Simulation summary

ZnMgS2 (Pna2_1), -0.5% isotropic strain within the (001) plane by r²SCAN => d_max from Mg to its first coordination shell 2.452 angstrom, lattice strain perpendicular to the (001) planes 0.390 %